rhombohedral Bi (R-3m), (0001) surface, 7.8 Å film by GGA-PBE (remark: doubtful) → electronic density of states near the Fermi level (within about 0.2 eV) 0.125 states/eV per atom
PtCoSi₂ (Pmn2₁, No. 31) by PW91 → electronic density of states near the Fermi level (within about 0.2 eV) 0.210 states/eV per atom
face-centered cubic ruthenium(111) surface, 10.9 Å slab by GGA-PBEsol → electronic density of states near the Fermi level (within about 0.2 eV) 1.233 states/eV per atom
Ti₂HfN₃(001) surface (Immm, No. 71), 9.3 Å slab by RPBE → electronic density of states near the Fermi level (within about 0.2 eV) 0.350 states/eV per atom
stumpflite (PtSb), (10-10)-oriented surface, 14.6 Å slab by vdW-DF-C09 (remark: doubtful) → electronic density of states near the Fermi level (within about 0.2 eV) 0.492 states/eV per atom
MnP-type iridium monosilicide(100) surface (Pnma, No. 62), 5.6 Å slab by GGA-PBE → electronic density of states near the Fermi level (within about 0.2 eV) 0.829 states/eV per atom
HfNbC2 (P4/mmm), (110) surface, 6.9 Å film by DFT-LDA → electronic density of states near the Fermi level (within about 0.2 eV) 0.274 states/eV per atom
rutile VO2 (P42/mnm), (001) surface, 5.7 Å film by RPBE → electronic density of states near the Fermi level (within about 0.2 eV) 0.525 states/eV per atom, DOS spin polarization near E_F 99.99 %, maximum local spin moment 1.165 Bohr magnetons